Computed values

Cu2Au2Ag [C2/c], +0.75% biaxial strain in the (001) plane by DFT-HSE06 -> calculated band gap 0.0 eV
orthorhombic Y4AsP2Te [Cmmm], keeping the Sc4AsP2Te lattice by DFT-HSE06 -> calculated band gap 0.0 eV
tetragonal MnZn3Se4 (manganese zinc selenide) [P-42m] by r2SCAN+rVV10 (remark: doubtful: it includes the strain energy of another functional's geometry) -> formation energy -0.8 eV/atom
VTa4MoC6 [P-3m1] by MS-PBEl -> formation energy -0.4 eV/atom
hexagonal La2PdCuGe2 (lanthanum palladium copper germanide) [P-6m2], +0.8% [1-100] uniaxial strain by DFT-r2SCAN -> volume 23 Å³/atom
monoclinic GaHBr [C2/m] by WC -> formation energy -0.4 eV/atom
MoAl5 [P6322] by DFT-r2SCAN -> bulk modulus 134 GPa
orthorhombic Ca-Cu-Ag compound CaCuAg [Imma] by r2SCAN+rVV10 -> formation energy -0.1 eV/atom
monoclinic BeCd3Te3S [Cm] by DFT-r2SCAN -> calculated band gap 1.5 eV
hexagonal Ba2SrCl6 (barium strontium chloride) [P-62m] by DFT-PBEsol -> lowest optical phonon at the zone centre (negative if imaginary) 55.05 cm⁻¹, mean electronic relative permittivity 3.432, long-wavelength refractive index (mean over directions) 1.852, birefringence (extraordinary less ordinary index) -0.033
cubic Rh-Ag-Sn compound Rh2AgSn [Fm-3m] by PET-MAD-S 1.6 (machine-learned potential) -> volume 16 Å³/atom
monoclinic SrNa2SiS3Se [Cm] by PET-MAD-S 1.6 (machine-learned potential) (remark: without LO-TO splitting) -> highest zone-center phonon frequency 514 cm-1
TiCd2 [P4/nmm] by DFT (LDA) (remark: doubtful) -> density of states within about 0.2 eV of the Fermi level 0.579 states/eV per atom
triclinic BeZnPb2P2As2 [P1] by DFT-r2SCAN -> lattice constant a 5.715 Å, lattice constant b 5.716 Å, lattice constant c 7.038 Å, density 6.161 g/cm³, mean distance to the nearest neighbour 2.346 Å, mean distance from P to its 4 nearest neighbours 2.455 Å
monoclinic Pt3TeS2Se3 [Cm] by HSE06+D3(BJ) -> formation energy -0.5 eV/atom
rock-salt CaSe [Fm-3m], +1.5% [111] uniaxial strain by optB88-vdW -> calculated band gap 2.3 eV; vs lab value: unstrained CaSe (NaCl structure, Fm-3m): band gap = 3.85 eV (2 K, indirect, X-Gamma)
orthorhombic Al5PAsSb3 [Imm2], P = 1 GPa by DFT-PBEsol -> lowest optical phonon at the zone centre (negative if imaginary) 50.48 cm⁻¹
monoclinic Ba3SrC8 (barium strontium carbide) [C2], +5.4% [100]/[010] shear strain by DFT-r2SCAN -> energy relative to the unstrained cell 5.815 meV/atom, shear stress 1.520 GPa
triclinic AgBi3S6 (silver bismuth sulfide) [P-1] by optPBE-vdW (remark: without LO-TO splitting) -> highest zone-center phonon frequency 310 cm-1
monoclinic WSTe [C2/m] by r2SCAN+rVV10 -> formation energy -0.3 eV/atom
monoclinic KSiH3 [P21/m] by DFT (LDA) -> calculated band gap 1.7 eV
Hf3Si2 [P4/mbm], -2% biaxial strain in the (110) plane by DFT-r2SCAN -> density of states within about 0.2 eV of the Fermi level 0.638 states/eV per atom, energy relative to the unstrained cell 13.33 meV/atom, mean in-plane stress, positive in tension -6.004 GPa
InAlPAs [Pmm2], +2% biaxial strain in the (001) plane by M06-SX -> calculated smallest direct gap 1.905 eV
monoclinic CdHgSe2 (cadmium mercury selenide) [Cm], ε_biax = +0.75% in the (001) plane by DFT-r2SCAN -> lowest optical phonon at the zone centre (negative if imaginary) 19.88 cm⁻¹